Simulation summary

Q: What does EAM (force field) give for AgW$_5$ (#65) (-2% (001) biaxial strain) (remark: without LO-TO splitting)?
A: The highest optical phonon frequency at Γ is 233 cm^-1.

Task: estimate the PBEsol+DMFT result for GeRu$_4$Si$_3$Sr$_2$ (#38).
Answer: theoretical bandgap energy 0.00 eV

Task: estimate the r2SCAN meta-GGA result for Au$_3$Pt (#123).
Answer: bulk elastic modulus 178 GPa

Q: What does DFT (PBEsol) give for Ag$_2$In$_2$STe$_3$ (#5) (pressurized to 1.5 GPa) (remark: without LO-TO splitting)?
A: The highest optical phonon frequency at Γ is 292 cm^-1.

Q: What does HSE06 hybrid DFT give for Cl$_6$LiNa$_2$Rh (#146) (uniaxial [0001] strain of +1.6%)?
A: The theoretical bandgap energy is 3.73 eV.

Task: estimate the MACE-MPA-0 (machine-learned potential) result for Pb4SSeTe2 (R3m).
Answer: C$_{44}$ 30.42 GPa, VRH Poisson's ratio 0.281, polycrystalline P-wave velocity 2.995 km s⁻¹, transverse acoustic velocity v$_T$ in polycrystalline form 1.652 km s⁻¹ and Θ$_D$ (elastic) 172.7 K

Task: estimate the HSE06 hybrid DFT result for Al$_3$As$_3$InSb (#156).
Answer: theoretical minimum vertical band gap 1.213 eV

Q: What does r2SCAN meta-GGA give for SbSc$_2$Zn (#38) (lattice fixed to that of Y$_2$ZnSb)?
A: The DOS near E$_F$ (about ±0.2 eV) is 0.797 states/eV per atom, the average v$_F$ is 3.058 10⁵ m/s, the isotropically averaged Drude plasma energy is 2.891 eV and the direction-averaged resistivity scaling figure of merit (ρ$_{0λ}$) is 19.87 10⁻¹⁶ Ω m².